Simulation summary

Crystal  Space group  System  Functional  Remark  Computed band-gap energy [eV]  lab value
TiCo₃Zn₂ intermetallic  P4/mmm, no. 123  -  DFT (LDA)  -  0.00  -
Sr₂SeH₂  I4/mmm, no. 139  [110], [001] shear strain component = +2.25%  optB88-vdW  -  2.30  -
Ba₄P₂S  Cmce, no. 64  -  DFT (r2SCAN)  -  1.06  -
scandium aluminum fluoride ScAlF₆  Fm-3m, no. 225  -  GW (G0W0@HSE06)  -  12.30  -
NaGeH3  R3m  -  GW (G0W0@r2SCAN)  -  4.04  -
InAl4P4As  R3m  -  hybrid DFT (HSE06)  -  1.90  -
ordered Ta₀.₅Nb₀.₅N  P-6, no. 174  -  hybrid DFT (HSE06)  -  0.00  -
Sr2AsCl  R-3m  +2% biaxial strain in the (0001) plane  DFT-PBEsol  -  1.33  -
copper mercury scandium selenide CuHg₂ScSe₄  I-4, no. 82  -  evGW@r2SCAN  -  1.19  -
L10 MnPd  -  biaxially strained by -0.5% in the (001) plane  hybrid DFT (HSE06)  -  0.00  -
ordered AlSb₀.₆As₀.₄  Cm, no. 8  biaxially strained by +0.75% in the (001) plane  BEEF-vdW  -  1.11  -
InAs  Cmc21  -  DFT (r2SCAN)  doubtful: the gap is so narrow that the bands may be crossed or inverted  0.13  InAs (zinc blende, F-43m): band gap 0.36 eV
Ni₃Ag intermetallic  Pm-3m, no. 221  -  WC  -  0.00  -
SnGeTe₃  R-3, no. 148  -  hybrid DFT (HSE06)  -  0.00  -
NaPVO₄  I-4, no. 82  using the NaBVO₄ cell parameters  PBEsol+DMFT  -  2.35  -
Pb₃ZnSTe₃  R3m, no. 160  using the Pb₃CdSTe₃ cell parameters  DFT (r2SCAN)  doubtful: a control may not isolate what it is meant to, or may not be quite as described  0.52  -
ordered Cd₀.₄Hg₀.₆S₀.₂Te₀.₈  Cm, no. 8  -  PBEsol+D3(BJ)  -  0.00  -
ZrRuRhGa intermetallic  F-43m, no. 216  [110], [001] shear strain component = +2.25%  hybrid DFT (HSE06)  -  0.00  -
lanthanum ruthenium germanide LaRu₂Ge₂  I4/mmm, no. 139  -  hybrid DFT (HSE06)  -  0.00  -
scandium palladium phosphide ScPdP  F-43m, no. 216  -  hybrid DFT (HSE06)  -  0.95  -
CsCl-type NiAl  -  [001], [110] shear strain component = +2.25%  HSEsol  -  0.00  unstrained NiAl (CsCl structure, Pm-3m): band gap 0 eV (metallic, no gap)
Bi3ScS3Te3  Pm  -  HSE06+D3(BJ)  -  1.23  -
barium calcium arsenide Ba₃Ca₂As₄  C2/m, no. 12  -  hybrid DFT (HSE06)  -  0.38  -
ordered Ca₀.₅Sr₁.₅Zn  P4mm, no. 99  using the BaSr₃Zn₂ cell parameters  HISS  -  0.00  -